DFT results

La4Cs4SeS3Te4 [R3m]
functional: MN15
remark: doubtful: it includes the strain energy of another functional's geometry
enthalpy of mixing ΔH_mix from the R3m end members LaCsSeTe and LaCsSTe: 1.209 meV/atom